Calculated properties

r2SCAN gives NbCsB2O6 in Pmn21 a magnetic moment of 0.00 μB per atom.